triclinic AgBi3O2(PO4)2(0 0 1) (P1), outermost layer Ag, subsurface O, from the bulk band edges by r²SCAN → electron affinity 2.74 eV
EuAl3(BO3)4 (C2), (100) surface, ending in O over half a plane of O, AlB, half a plane of O and O, from the bulk band edges by r²SCAN → electron affinity 6.41 eV
β-Si3N4, oxygen-carbon pair (O_{N}–C_{N}) by r²SCAN → transition level above valence band (+2/+1) -0.18 eV, transition level above valence band (+1/0) 0.68 eV
K2LiInAs2 (Cmce), Ba on K's site, site 8f at 0 0.17 0.73, in the growth that favours it most by r²SCAN+rVV10 with HSE06 band edges → formation energy with Fermi level at valence band top (charge +1) -0.54 eV, formation energy with Fermi level at valence band top (charge 0) 0.86 eV
tetragonal ZnBr2 (I41/acd), interstitial hydrogen atom by r²SCAN+rVV10 with HSE06 band edges → transition level above valence band (+1/-1) 2.55 eV, transition level below conduction band (+1/-1) 1.97 eV
stetindite (CeSiO4), interstitial oxygen by r²SCAN with HSE06 band edges → emission width at 300 K (electron capture at charge +1) 0.64 eV
Lu2Sn2O7 (Fd-3m), Sn vacancy, in the growth that favours it most by r²SCAN with HSE06 band edges → formation energy with Fermi level at valence band top (charge -4) 15.07 eV
hexagonal MgCN2 (P63/mmc), interstitial lithium atom by r²SCAN with HSE06 band edges (remark: further charges may be stable) → zero phonon line (hole capture at charge 0) 3.62 eV, relaxation energy (hole capture at charge 0) 2.00 eV, mean phonon energy (hole capture at charge 0) 100 meV, lower bound on the Huang Rhys factor (hole capture at charge 0) 19.9, classical barrier to nonradiative capture (hole capture at charge 0) 0.33 eV, emission peak if radiative (hole capture at charge 0) 1.62 eV